First-principles data

Calculations on a C atom (in C3H7AlO; bonded to 3 H and C; one of 2 alike) of the adsorbed product of the step O-AlMe(OiPr)* + H → O-Al(OiPr)* + CH4 (earlier: AlMe2(OiPr) monomer binds at O-H and loses Me as CH4) on α-cristobalite SiO₂(101) with 4.9 Q³ silanols/nm² (coverage 0.61 per nm²) with r²SCAN ΔSCF on r²SCAN+rVV10 geometries (remark: its lab check passed, but had no case like this; the product may have lower forms) yield a BE(C 1s) relative to E_vac of the surface prior to adsorption (single-line experimental calibration) of 289.94 eV.
With RPBE ΔSCF on r²SCAN+rVV10 geometries, we obtain for a C atom (bonded to O and 2 C, and to Ru of the surface; C-O 1.42 Å, C-C 1.44 to 1.50 Å, C-surface Ru 2.11 Å) of intact adsorbed hexafluoroacetylacetone (enol) on clean Ru(0001) (coverage 0.99 per nm²) (remark: its lab check passed, but had no case like this) a binding energy of the C 1s photoemission line (zero at the Fermi level, calibrated using one measured line) of 285.83 eV.